At the transition-state theory on HSE06-D3(BJ)//r2SCAN+rVV10 with a ωB97M-V cluster correction level, the reaction Ge2H6(g) → GeH3* + GeH3* (dissociative adsorption) at the two atoms of one dimer (bare Si and bare Si) on Si(001) 2×1 surface, H-terminated away from the reaction site, with one C atom immediately beneath the site (2.36 nm² cell) (remark: r2SCAN+rVV10 missed its lab check on barriers; a lower path may exist) shows a log10 of the rate constant in s⁻¹ from the adsorbed state at 800 °C of 8.3 and a log10 of the rate constant in s⁻¹ from the adsorbed state at 1000 °C of 8.9.